First-principles data

Formula; Space group; Method; Result
BiCrO3; No. 161; r²SCAN+U; "maximum altermagnetic spin splitting 0.26 eV; mean altermagnetic spin-splitting energy ⟨ΔE⟩ 0.046 eV; energy of the lowest non-altermagnetic order relative to the lowest altermagnetic order 3.8 meV per magnetic atom"
LiMnO2; No. 15; DFT-r2SCAN; "maximum altermagnetic spin splitting 0.28 eV; mean altermagnetic spin-splitting energy ⟨ΔE⟩ 0.113 eV; energy of the lowest non-altermagnetic order relative to the lowest altermagnetic order 0.2 meV per magnetic atom"
Mn2CrI6; No. 14; r²SCAN+U+rVV10; "maximum altermagnetic spin splitting 0.13 eV; mean altermagnetic spin-splitting energy ⟨ΔE⟩ 0.031 eV; energy of the lowest non-altermagnetic order relative to the lowest altermagnetic order 0.1 meV per magnetic atom"
ZnMn2O3; No. 9; DFT-r2SCAN; "maximum altermagnetic spin splitting 0.37 eV; mean altermagnetic spin-splitting energy ⟨ΔE⟩ 0.069 eV; energy of the lowest non-altermagnetic order relative to the lowest altermagnetic order 2.5 meV per magnetic atom"
LiNbO3-type FeInO3; -; r²SCAN+U; "maximum altermagnetic spin splitting 0.32 eV; mean altermagnetic spin-splitting energy ⟨ΔE⟩ 0.031 eV; energy of the lowest non-altermagnetic order relative to the lowest altermagnetic order 48.0 meV per magnetic atom"
CoBrCl; No. 33; r²SCAN+U+rVV10; "maximum altermagnetic spin splitting 0.17 eV; mean altermagnetic spin-splitting energy ⟨ΔE⟩ 0.026 eV; energy of the lowest non-altermagnetic order relative to the lowest altermagnetic order 4.9 meV per magnetic atom"
LiMnScS3; No. 182; r²SCAN+rVV10; "maximum altermagnetic spin splitting 0.43 eV; mean altermagnetic spin-splitting energy ⟨ΔE⟩ 0.099 eV; energy of the lowest non-altermagnetic order relative to the lowest altermagnetic order 25.7 meV per magnetic atom"
CuF2; No. 33; r²SCAN+rVV10; "maximum altermagnetic spin splitting 0.14 eV; mean altermagnetic spin-splitting energy ⟨ΔE⟩ 0.019 eV; energy of the lowest non-altermagnetic order relative to the lowest altermagnetic order 3.5 meV per magnetic atom"
CuCl2; C2/c; DFT-r2SCAN; "maximum altermagnetic spin splitting 0.18 eV; mean altermagnetic spin-splitting energy ⟨ΔE⟩ 0.036 eV; energy of the lowest non-altermagnetic order relative to the lowest altermagnetic order 0.2 meV per magnetic atom"
KCoO2; I-42d; r²SCAN+U; "maximum altermagnetic spin splitting 0.14 eV; energy of the lowest non-altermagnetic order relative to the lowest altermagnetic order 62.0 meV per magnetic atom"
RbCu3O4; No. 123; DFT-r2SCAN; "maximum altermagnetic spin splitting 0.35 eV; mean altermagnetic spin-splitting energy ⟨ΔE⟩ 0.071 eV; energy of the lowest non-altermagnetic order relative to the lowest altermagnetic order -0.2 meV per magnetic atom"
Co2(PO4)F; I41/amd; r²SCAN+U+rVV10; "maximum altermagnetic spin splitting 0.24 eV; mean altermagnetic spin-splitting energy ⟨ΔE⟩ 0.057 eV; energy of the lowest non-altermagnetic order relative to the lowest altermagnetic order 3.5 meV per magnetic atom"
NiMoO(PO4); No. 15; r²SCAN+U; "maximum altermagnetic spin splitting 0.59 eV; mean altermagnetic spin-splitting energy ⟨ΔE⟩ 0.140 eV; energy of the lowest non-altermagnetic order relative to the lowest altermagnetic order 10.6 meV per magnetic atom"
CsLiFe2S4; No. 8; DFT-r2SCAN; "maximum altermagnetic spin splitting 0.33 eV; mean altermagnetic spin-splitting energy ⟨ΔE⟩ 0.123 eV; energy of the lowest non-altermagnetic order relative to the lowest altermagnetic order 0.0 meV per magnetic atom"
FeAlO2(OH)2; No. 43; r²SCAN+rVV10; "maximum altermagnetic spin splitting 0.40 eV; mean altermagnetic spin-splitting energy ⟨ΔE⟩ 0.097 eV; energy of the lowest non-altermagnetic order relative to the lowest altermagnetic order 80.5 meV per magnetic atom"
CsCu2F5; No. 15; DFT-r2SCAN; "maximum altermagnetic spin splitting 0.24 eV; mean altermagnetic spin-splitting energy ⟨ΔE⟩ 0.049 eV; energy of the lowest non-altermagnetic order relative to the lowest altermagnetic order 5.7 meV per magnetic atom"